DFT results

DFT-r2SCAN run on RbKVSeO5F in P21/c finished: volume = 18.7 Å3/atom
DFT-r2SCAN run on KB4C2N3 in Cmcm finished: formation energy per atom = -0.92 eV atom⁻¹
DFT-r2SCAN run on CdIn2S4 in Imma, (011) surface (remark: perhaps lowered by a distortion) finished: surface energy = 0.50 J m-2
DFT-r2SCAN run on Ti8N7 in C2/m finished: rigidity modulus = 170 GPa, E = 419 GPa
DFT-r2SCAN run on NiTi7O16 in P2/c finished: crystal density = 4.03 g/cc, cohesive energy Ec = 6.42 eV atom⁻¹
r2SCAN+U run on Cu2V4O11 in C2/m, no. 12 finished: B0 = 124 GPa
DFT-r2SCAN run on Li2GeOSe2 in Cmc21, no. 36 finished: formation energy per atom = -1.26 eV atom⁻¹
HSEsol run on LiPa3O8 in Pm-3m, no. 221 finished: calculated Eg^dir = 4.40 eV, crystal density = 9.44 g/cc, decomposition energy (negative if stable) = -34 meV/atom
r2SCAN+D4 run on Nb9C3P5SBr in P3m1, no. 156 finished: calculated bandgap = 0.00 eV
r2SCAN+rVV10 run on H2BPO5 in P1, no. 1 finished: crystal density = 2.47 g/cc, decomposition energy (negative if stable) = 4 meV/atom, cohesive energy Ec = 5.23 eV atom⁻¹
DFT-HSE06 run on Rb3Ho2I9 in P63/m, no. 176 (remark: 4f levels left out) finished: calculated Eg^dir = 3.91 eV
DFT-r2SCAN run on Ti7Al4Bi2 in P21/m, no. 11 finished: volume = 19.0 Å3/atom